We ran r2SCAN meta-GGA on the Cu impurity in Ag at T = 850 K and found that its free energy of solute segregation to grain boundaries is -0.218 eV, its segregation energy at the most favorable site is -0.310 eV and its volume change per dissolved impurity atom is -5.38 Å3.